First-principles data

polar o-ZrO$_2$ co-doped on the cation sublattice with Mg (6.25%) and Ta (12.5%), stress-free, one quasi-random Zr26Ta4Mg2O64 cell by r2SCAN+rVV10 → effective coordination of Ta atoms 6.5, d$_{mean}$(Ta), bond length 2.040 angstrom, effective coordination of Zr atoms 6.6, d$_{mean}$(Zr), bond length 2.139 angstrom, effective coordination of Mg atoms 6.2, d$_{mean}$(Mg), bond length 2.151 angstrom
antipolar Pbca-Hf$_{0.5}$Zr$_{0.5}$O$_2$ with 6.25% of the host cations replaced by aluminum and 6.25% by tantalum, clamped to the polar phase's (001) plane at +2% biaxial strain, in its own lowest orientation, one quasi-random Hf14Zr14Al2Ta2O64 cell by r2SCAN+rVV10 → effective coordination of Ta atoms 6.7, d$_{mean}$(Ta), bond length 2.056 angstrom, effective coordination of O atoms 3.3, d$_{mean}$(O), bond length 2.128 angstrom